Within PBE0-D3(BJ)//ωB97X-D3(BJ), the gas-phase dissociation AsMe2(NEtMe) → AsMe2 + NEtMe (remark: not checked against measurements) is found to have a bond dissociation energy D_0 of 2.27 eV.
Within CCSD(T)//ωB97X-D3(BJ), the gas-phase dissociation GeMe2(iPr) → GeMe(iPr) + CH3 (remark: not checked against measurements) is found to have a bond dissociation energy D_0 of 2.11 eV.
the gas-phase dissociation BMe2(NC4H8) → BMe2 + NC4H8 (ligand: pyrrolidino) was studied in CCSD(T)//ωB97X-D3(BJ) (remark: not checked against measurements), where its bond dissociation energy D_0 equals 5.37 eV.
Within B2GP-PLYP-D3(BJ)//ωB97X-D3(BJ), the gas-phase dissociation S(NHMe)(NEtMe) → S(NHMe) + NEtMe (remark: not checked against measurements) is found to have a bond dissociation energy D_0 of 2.04 eV.
Within CCSD(T)//ωB97X-D3(BJ), the gas-phase dissociation GaCpMe2 → GaMe2 + Cp (remark: not checked against measurements) is found to have a bond dissociation energy D_0 of 3.04 eV.
Within CCSD(T)//ωB97X-D3(BJ), the gas-phase dissociation Ga(MeCp)Me → Ga(MeCp) + CH3 (remark: not checked against measurements) is found to have a bond dissociation energy D_0 of 0.28 eV.
Within CCSD(T)//ωB97X-D3(BJ), the gas-phase dissociation TiCl4(NCMe) → TiCl4 + MeCN (NCMe: acetonitrile) (remark: not checked against measurements; some of this molecule's thresholds have a large triples correction) is found to have a bond dissociation energy D_0 of 0.40 eV.
Within CCSD(T)//ωB97X-D3(BJ), the gas-phase dissociation GeCl2(OiPr) → GeCl(OiPr) + Cl (remark: not checked against measurements) is found to have a bond dissociation energy D_0 of 1.79 eV.
the gas-phase dissociation PtF(acac) → PtF + acac (acac: acetylacetonato) was studied in ωB97M-V//ωB97X-D3(BJ) (remark: not checked against measurements), where its bond dissociation energy D_0 equals 3.61 eV.
the gas-phase dissociation NbPhF4 → NbF4 + Ph was studied in B2GP-PLYP-D3(BJ)//ωB97X-D3(BJ) (remark: not checked against measurements), where its bond dissociation energy D_0 equals 2.98 eV.
Within CCSD(T)//ωB97X-D3(BJ), the gas-phase dissociation Rh(NMe2)2 → Rh(NMe2) + NMe2 (remark: not checked against measurements) is found to have a bond dissociation energy D_0 of 2.98 eV.
Within r2SCAN-D4//ωB97X-D3(BJ), the gas-phase dissociation SePhCl → SePh + Cl (remark: not checked against measurements) is found to have a bond dissociation energy D_0 of 2.47 eV.
Within B2GP-PLYP-D3(BJ)//ωB97X-D3(BJ), the gas-phase dissociation Sc(OEt)3 → Sc(OEt)2 + OEt (remark: not checked against measurements; a structure keeps a stray imaginary mode) is found to have a bond dissociation energy D_0 of 4.93 eV.
the gas-phase dissociation SiCl3(StBu) → SiCl2(StBu) + Cl was studied in CCSD(T)//ωB97X-D3(BJ) (remark: not checked against measurements), where its bond dissociation energy D_0 equals 4.62 eV.
Within r2SCAN-D4//ωB97X-D3(BJ), the gas-phase dissociation Nb(SiMe3)F4 → Nb(SiMe3)F3 + F (remark: not checked against measurements) is found to have a bond dissociation energy D_0 of 5.55 eV.
the gas-phase dissociation YEt2(NH2) → YEt2 + NH2 was studied in ωB97M-V//ωB97X-D3(BJ) (remark: not checked against measurements), where its bond dissociation energy D_0 equals 4.36 eV.
Within PBE0-D3(BJ)//ωB97X-D3(BJ), the gas-phase dissociation CrCp(OH) → CrCp + OH (remark: not checked against measurements) is found to have a bond dissociation energy D_0 of 4.38 eV.
Within B2GP-PLYP-D3(BJ)//ωB97X-D3(BJ), the gas-phase dissociation BMe2(Me-amd) → BMe2 + Me-amd (Me-amd: N,N'-dimethylacetamidinato) (remark: not checked against measurements) is found to have a bond dissociation energy D_0 of 5.18 eV.
Within B2GP-PLYP-D3(BJ)//ωB97X-D3(BJ), the gas-phase dissociation VCpF → VCp + F (remark: not checked against measurements) is found to have a bond dissociation energy D_0 of 6.63 eV.
Within ωB97M-V//ωB97X-D3(BJ), bond scission in a free Mn(SiH3)(CO)5 molecule to form Mn(CO)5 and SiH3 (remark: not checked against measurements) is found to have a bond dissociation energy D_0 of 2.69 eV.
the gas-phase dissociation Pt(OH)(dmap) → Pt(OH) + dmap (dmap: 1-dimethylamino-2-propoxo) was studied in PBE0-D3(BJ)//ωB97X-D3(BJ) (remark: not checked against measurements), where its bond dissociation energy D_0 equals 3.95 eV.
Within r2SCAN-D4//ωB97X-D3(BJ), the gas-phase dissociation Co(acac)(C4H6) → Co(acac) + 1,3-C4H6 (acac: acetylacetonato, ligand: butadiene) (remark: not checked against measurements) is found to have a bond dissociation energy D_0 of 2.42 eV.
Within PBE0-D3(BJ)//ωB97X-D3(BJ), the gas-phase dissociation Ti(OMe)4(AsH3) → Ti(OMe)3(AsH3) + OCH3 (remark: not checked against measurements) is found to have a bond dissociation energy D_0 of 3.92 eV.
the gas-phase dissociation TeCl(NiPr2) → TeCl + NiPr2 was studied in PBE0-D3(BJ)//ωB97X-D3(BJ) (remark: not checked against measurements), where its bond dissociation energy D_0 equals 1.95 eV.
Within PBE0-D3(BJ)//ωB97X-D3(BJ), bond scission in a free Cr(CO)5(N2) molecule to form Cr(CO)4(N2) and CO (remark: not checked against measurements) is found to have a bond dissociation energy D_0 of 1.76 eV.
the gas-phase dissociation SnCl2(OiPr) → SnCl(OiPr) + Cl was studied in CCSD(T)//ωB97X-D3(BJ) (remark: not checked against measurements), where its bond dissociation energy D_0 equals 1.74 eV.
Within r2SCAN-D4//ωB97X-D3(BJ), the gas-phase dissociation LaCl2(OtBu) → LaCl(OtBu) + Cl (remark: not checked against measurements) is found to have a bond dissociation energy D_0 of 5.25 eV.
Within r2SCAN-D4//ωB97X-D3(BJ), the gas-phase dissociation PCl2(hmds) → PCl(hmds) + Cl (hmds: bis(trimethylsilyl)amido) (remark: not checked against measurements) is found to have a bond dissociation energy D_0 of 3.31 eV.
the gas-phase dissociation Si(nBu)F3 → Si(nBu)F2 + F was studied in CCSD(T)//ωB97X-D3(BJ) (remark: not checked against measurements), where its bond dissociation energy D_0 equals 7.12 eV.
the gas-phase dissociation InBr3(SMe2) → InBr2(SMe2) + Br was studied in CCSD(T)//ωB97X-D3(BJ) (remark: not checked against measurements), where its bond dissociation energy D_0 equals 3.43 eV.
the gas-phase dissociation SnF4(CO) → SnF4 + CO was studied in CCSD(T)//ωB97X-D3(BJ) (remark: not checked against measurements), where its bond dissociation energy D_0 equals 0.22 eV.
Within r2SCAN-D4//ωB97X-D3(BJ), the gas-phase dissociation Y(NHMe)3 → Y(NHMe)2 + NHMe (remark: not checked against measurements) is found to have a bond dissociation energy D_0 of 3.57 eV.